## Al3PAs2 (Pm), Sb substituting for P (site 1 of 2), 1 in 8
r²SCAN results
lattice constant a: 6.904 Å
lattice constant b: 3.987 Å
lattice constant c: 9.767 Å
mean distance from the doped site to its 4 nearest neighbours: 2.601 Å
change in volume per atom: 1.532 %

## Y4C2Te (P21/m, No. 11)
GGA-PBEsol results
density of states within about 0.4 eV of the Fermi level: 0.517 states/eV per atom

## IrCo (P-3m1, No. 164), (10-11) facet, 4.4 Å slab
HSE results
theoretical band gap: 0.00 eV

## zinc gallium sulfide (P-42m, No. 111)
DD-r2SCANH results
theoretical widest gap near the Fermi level: 3.668 eV
theoretical gap between filled and empty levels: 3.668 eV

## ScNiAl2, (001) film, thickness ≈ 13 Å, Zn substituted for the outermost Al
HISS results
theoretical band gap: 0.00 eV

## CsH6AsC2Se2 (C2/c, No. 15), substitutional Si on the As site, 1/4 substitution
GW (G0W0@r2SCAN) results
remark: doubtful
theoretical widest gap near the Fermi level: 2.893 eV

## MgAg8Sn2 (C2/m, No. 12), (110) facet, 11.8 Å slab
vdW-DF2 results
density of states within about 0.2 eV of the Fermi level: 0.351 states/eV per atom

## TaCo6Si6 (P6/mmm), (10-11) surface, 3.6 Å film
HISS results
density of states within about 0.2 eV of the Fermi level: 0.220 states/eV per atom

## SnBiSe (P3m1), sheet, 2 layers
r2SCAN+rVV10 results
cleavage energy: 0.88 J/m²

## YZrTiNi9 (R3m)
SevenNet-l3i5 (machine-learned potential) results
shear modulus (Hill average): 59.03 GPa
Young's modulus (Hill average): 159.0 GPa
highest zone-centre vibration of the computed cell: 344.1 cm⁻¹
energy of mixing from YZr2Ni9 and YTi2Ni9 in the R-3m structure: 4.797 meV/atom
Poisson's ratio (Hill average): 0.347
longitudinal speed of sound in a polycrystal: 5.668 km/s

## Mg4CuZn (I422, No. 97), (100) facet, 6.5 Å slab
mBEEF results
theoretical band gap: 0.00 eV

## K2FeRuO6 (R3m, No. 160)
HSE results
remark: doubtful: it includes the strain energy of another functional's geometry
energy of formation: -1.15 eV per atom

## Rb2TlBr3 (Immm)
HSE results
theoretical band gap: 4.63 eV

## Au4In (I4/m, No. 87), (100) facet, 6.6 Å slab
r²SCAN results
mean distance to the nearest neighbour: 2.775 Å
distance between the film's outermost nuclei: 5.164 Å
shortest distance between two atoms: 2.746 Å

## CaPt2 (P63/mmc)
r2SCAN+SOC results
remark: doubtful: it includes the strain energy of another functional's geometry
energy of formation: -0.93 eV per atom

## GaAlPSb (P3m1, No. 156), neutral Al vacancy (next to 1 P and 3 Sb), 48-atom supercell
HSE results
theoretical gap between filled and empty levels: 0.000 eV

## CaCu11Si (P-1, No. 2), neutral Cu vacancy (next to 1 Ca, 12 Cu and 1 Si), supercell size: 26 atoms, reference: pure elements
r2SCAN+D4 results
defect formation energy: 1.02 eV

## Ga6Te3SeS2 (Cm, No. 8)
HLE16 results
mean electron mass: 0.56 electron masses

## La2NiS (Cmcm, No. 63), neutral La vacancy (7-fold site), supercell size: 32 atoms, reference: pure elements
HSE results
remark: doubtful: it includes the strain energy of another functional's geometry
defect formation energy: 2.92 eV

## Zr3NbSi4C8 (Pm, No. 6), substitutional B on the C site (site 1 of 8), 1/16 substitution
AM05 results
density of states within about 0.4 eV of the Fermi level: 0.172 states/eV per atom

## PdGeS3 (Cmc21), sheet, 1 layer
HSE results
electron affinity: 4.44 eV

## Al4Zr2C5 (R-3m, No. 166), substitutional Au on the Zr site, 1/8 substitution
r²SCAN results
substitution energy: 7.16 eV

## La4YSe5 (I4/m)
HSE results
theoretical band gap: 0.00 eV

## Rh2In9 (P21/c), (001) surface, 14.5 Å film
GGA-PBEsol results
surface energy: 0.91 J/m²